Simulation summary

crystal	symmetry	case	functional	result
Ag2 I4 Te1	#87	(100) surface plane, 8.0 Å film	HLE17	conduction band minimum below the vacuum level 6.05 eV
C1 Ge9	#160	-	PET-OMAD-S (machine-learned potential)	formation energy 0.26 eV per atom
Ir1 Mg1 P1	#14	substitutional Fe on the Ir site (Fe_{Ir}), 1 in 8	DFT (PBEsol)	substitution energy E_sub 0.56 eV
Mg2 O4 Si1	#36	substitutional Ti on the Si site (Ti_{Si}), 1 in 10	hybrid DFT (HSE06)	lattice parameter a 2.774 Å; lattice parameter b 9.416 Å; lattice parameter c 9.400 Å; mean dopant-site bond length (CN = 6) 1.951 Å; relative change in volume per atom 1.482 %